Simulation summary

clean monoclinic ZrO$_{2}$(-111) surface, surface Zr atom (bonded to 6 O and H, and to Si of the adsorbate; 1.3 Å below the adsorbate-free surface's top heavy atom) beside reacted Si2H6 (split into SiH3 (on O) and SiH3 (on Zr)), coverage = 0.75/nm2; HSE06 ΔSCF on r2SCAN+rVV10 geometries (remark: its lab check passed, but had no case like this; other products may be lower; less sure, as electrons probably drifted into a level that the hole pulls down; less sure for a transition metal in a compound); core-level Zr 3d5/2 binding-energy shift (relative to the substrate's own line): -0.01 eV